* tetragonal BaNi2P4, Ca_Ba defect, 1 of 4 replaced: PBEsol ΔE_sub 0.62 eV
* tetragonal zinc aluminum selenide in I-4, No. 82, Ge_Al defect (site 1 of 2), 1 of 10 replaced: PBE ΔE_sub 2.34 eV